1. SrMgTe<sub>2</sub> (space group R-3m, #166): DFT-HSE06 lowest Γ-point phonon frequency excluding acoustic modes (imaginary reported as negative) 79.62 cm^-1
2. SnTi3CGe3 (space group P3m1): DFT-PBEsol volume per atom 18.1 Å³/atom